DFT results

r²SCAN + spin-orbit coupling predicts that CuInS2 in Pna2_1, #33 (remark: The undoped crystal's own electrons and holes change the coefficient by 10 μV/K or more up to 10¹⁹ per cm³ at 600 K and up to 10²⁰ at 900 K, and the second set's often at heavier doping and lower temperature too. Those values, of which some even have their sign reversed, hang on the gap, and on giving electrons and holes the same relaxation time. r2SCAN usually makes a gap too narrow. HSE06 gives these bands a gap of 1.21 eV) has an undoped Seebeck coefficient at room temperature in the density-of-states scattering model of -600 μV/K, an undoped Seebeck coefficient at 600 K in the density-of-states scattering model of -276 μV/K and an undoped Seebeck coefficient at 900 K in the density-of-states scattering model of -174 μV/K.
r²SCAN+rVV10 predicts that RbKS in Pnma, #62 has a highest phonon frequency ω_max of 248 cm-1, a highest LO phonon frequency at Γ of 248 cm-1, a phonon band center of 116 cm-1, a Debye characteristic temperature from the first moment of the phonon spectrum of 222 K, a maximum phonon gap width Δω_max of 0 cm-1 and a zero-point vibrational energy of 21.5 meV atom⁻¹.
DFT-r2SCAN predicts that ε-HfH2 in I4/mmm has a plasma energy ħω_p along a of 4.1 eV and a plasma frequency ωp along c of 4.1 eV.
r²SCAN+rVV10 predicts that Ba2Bi2S5 in C2/m has a constant-volume specific heat (Cv, 298 K) of 0.252 J g⁻¹ K⁻¹.
DFT-r2SCAN gives Mg2V2O7 in C2/c, #15 (T/K = 600) a frequency at which the normalised accumulated lattice thermal conductivity for 100 nm crystallites reaches 50% of 122 cm-1 and a frequency at which the normalised accumulated lattice thermal conductivity for 100 nm crystallites reaches 90% of 386 cm-1.
DFT-r2SCAN predicts that Bi2InO4F in C2/m has an electron Fröhlich coupling constant of 1.90, an e⁻ polaron binding energy of 102 meV, an electron effective mass including polaronic renormalisation of 0.73 m0, a Fröhlich electron-phonon coupling parameter for holes of 3.34, a polaron binding energy for holes of 182 meV and an effective mass of the hole polaron of 3.3 m0.
DFT-r2SCAN predicts that GaCr3Se5 in C2/m, #12 (remark: has imaginary modes) has a lowest phonon frequency ω_min (imaginary shown as negative) of -26 cm-1.
DFT-r2SCAN predicts that SnGe3O8 in Immm has a root mean square displacement (RMSD) of oxygen atoms along a single axis at 0 K of 5.0 pm, a root mean square displacement (RMSD) of oxygen atoms along a single axis at room temperature of 6.5 pm, a root mean square displacement (RMSD) of germanium atoms along a single axis at 0 K of 3.2 pm, a root mean square displacement (RMSD) of germanium atoms along a single axis at room temperature of 5.2 pm, a root mean square displacement (RMSD) of tin atoms along a single axis at 0 K of 2.8 pm and a root mean square displacement (RMSD) of tin atoms along a single axis at room temperature of 5.0 pm.
r²SCAN + spin-orbit coupling gives BeAlB in F-43m (remark: The undoped crystal's own electrons and holes change the coefficient by 10 μV/K or more up to 10²⁰ per cm³ at 300 K, up to 10²⁰ at 600 K and up to 10²⁰ at 900 K, and the second set's often at heavier doping and lower temperature too. Those values hang on the gap, and on giving electrons and holes the same relaxation time. r2SCAN can close a real gap. HSE06 gives these bands a gap of 0.24 eV) an intrinsic Seebeck coefficient at room temperature of 25 μV/K, an intrinsic Seebeck coefficient at 600 K of 21 μV/K and an intrinsic Seebeck coefficient at 900 K of 18 μV/K.
r²SCAN+rVV10 predicts that Cd8Te7Se in F-43m has a dω/dP of the highest-frequency phonon of 7.8 cm-1/GPa, a Gruneisen parameter of the highest phonon mode of 2.10, a minimum Grüneisen coefficient of vibrational modes with wavenumbers of at least 50 cm-1 of 0.6 and a B0 of 44 GPa.
r²SCAN+U gives Cr(BF4)F in C2/c, #15 a constant-volume specific heat (Cv, 298 K) of 0.797 J g⁻¹ K⁻¹.
HSE06 + spin-orbit coupling predicts that electrons in La2AlN3 in C2/c has a thermoelectric power (TEP) at room temperature with doping of 1e+18 per cubic centimetre of -525 μV/K, a thermoelectric power (TEP) at room temperature with doping of 1e+19 per cubic centimetre of -329 μV/K, a thermoelectric power (TEP) at room temperature with doping of 1e+20 per cubic centimetre of -154 μV/K and a thermoelectric power (TEP) at room temperature with doping of 1e+21 per cubic centimetre of -48 μV/K.